Calculated properties

Q: What does mBJ give for Zr₂HfSiO₈ in Pmm2?
A: The hole mass (harmonic mean over directions) is 1.593 m_e.

Task: estimate the r2SCAN+rVV10 result for SnMgK₂F₆ in C2/m (remark: doubtful).
Answer: hole mass (harmonic mean over directions) 2.174 m_e

Q: What does r2SCAN+SOC give for Nb₆BC₃ in Amm2?
A: The density of states within about 0.2 eV of the Fermi level is 0.397 states/eV per atom.

Task: estimate the HSE06@PBE result for BiLuLi₂S₄ in C2/m.
Answer: calculated band gap 2.60 eV

Task: estimate the r²SCAN result for wolframite-type scandium niobate in P2/c ((001) plane strained biaxially by +2%, remaining dimensions unchanged).
Answer: mean electron effective mass 1.68 m_e

Task: estimate the r2SCAN+rVV10 result for PbSnO2 in Cmc21.
Answer: calculated band gap 1.73 eV

Q: What does GGA-PBEsol give for a sheet of WMoTe4?
A: The ionization energy is 4.84 eV.

Task: estimate the GGA-PBE result for TiO₂ (titanium dioxide) in P6₂22.
Answer: formation energy -3.03 eV/atom
Experimentally, TiO2 (phase not stated) has a formation enthalpy of -912 kJ/mol (298 K).

Q: What does GGA-PBE give for Fe₂BSb in P2₁ ((001) plane strained biaxially by +2.25%, remaining dimensions unchanged) (remark: doubtful)?
A: The energy relative to the unstrained cell is 10.77 meV/atom.

Task: estimate the GGA-PBEsol result for BeGeAs₂ in P3m1.
Answer: density of states within about 0.2 eV of the Fermi level 0.075 states/eV per atom

Q: What does r²SCAN give for Ge₅C₃ in P3m1?
A: The volume is 15.6 Å³/atom.

Q: What does HSE06@PBE give for a 2D slab of GaSe (gallium selenide)?
A: The calculated band gap is 3.01 eV.

Q: What does LDA give for RhHfSiP in P4/nmm?
A: The density of states within about 0.2 eV of the Fermi level is 0.404 states/eV per atom.

Q: What does r2SCAN+SOC give for Pt₃Ni₃Zr₄Hf₂Ge₆ in P4̄m2?
A: The hole mass (harmonic mean over directions) is 0.482 m_e.

Task: estimate the PET-MAD-S 1.6 (machine-learned potential) result for Mo₃WN₄ in Imm2.
Answer: volume 10.1 Å³/atom

Task: estimate the PBEsol+D3(BJ) result for a 2D slab of ZnSnSe₂ (in the SnZnS₂ lattice).
Answer: calculated band gap 0.69 eV